When the (100) surface of ZrW2 [Fd-3m] is calculated with r2SCAN meta-GGA, the surface energy σ is 3.26 J/m². We ran r2SCAN meta-GGA on KPd11Ag24 [Cm, no. 8] and found that its shear modulus G is 35 GPa and its Young's modulus is 95 GPa.